{"formula": "Cu2ZnSnSe2Te2", "sg": "P1", "xc": "PET-OMat-S (machine-learned potential)", "V/N [Å^3/atom]": 26.5}